Calculations on cubic FeNiSb [F-43m] with PBEsol (remark: not the ground state) yield a density of 8.202 g/cm^3, a mean nearest-neighbour distance of 2.495 Å, a length of lattice vector a of 5.762 Å and an average distance from the Fe site to its 4 nearest neighbors of 2.495 Å. As measured, it has a = 5.72 Å (C1_b half-Heusler, 298 K).
Calculations on rhombohedral LuLiO2 [R-3m] with PBEsol yield a density of 7.795 g/cm^3, a mean nearest-neighbour distance of 2.235 Å, a length of lattice vector a of 3.255 Å, a lattice parameter c of 14.90 Å and an average distance from the Lu site to its 6 nearest neighbors of 2.217 Å.
With PBE, we obtain for Al4HfC4 [P-3m1] a density of 5.192 g/cm^3, a mean nearest-neighbour distance of 2.048 Å, a length of lattice vector a of 3.345 Å, a lattice parameter c of 22.07 Å and an average distance from the Hf site to its 6 nearest neighbors of 2.360 Å.
Calculations on monoclinic SnTiTe4 [P2/m] with rev-vdW-DF2 yield a density of 6.277 g/cm^3, a mean nearest-neighbour distance of 2.809 Å, a length of lattice vector a of 6.299 Å, a cell parameter along the b axis of 3.876 Å, a lattice parameter c of 7.346 Å and a lattice angle β of the conventional cell of 93.08 degrees.